Simulation summary

Within DFT (PBE), CrVY2O6 (#123) (on the lattice of Nd2VCrO6) is found to have an average distance from each atom to its closest neighbor of 2.079 Å and an avg. NN distance at the Y site (12 neighbors) of 2.731 Å. Within RPBE, sodium iodide (NaI) (#225) is found to have a computed electronic band gap of 3.92 eV. As measured, it has a band gap of 5.9 eV (300 K, Tl-activated scintillator). TaSnBa2O6 (#123) was studied in MACE-MPA-0 (machine-learned potential), where its lowest Γ-point phonon frequency excluding acoustic modes (imaginary reported as negative) equals -57.63 cm-1. Within DFT (PBE), ordered Hf0.25Zr0.75O2 (#25) (+4.5% shear strain between [100] and [010]) is found to have a conduction-band effective mass of 0.81 m₀.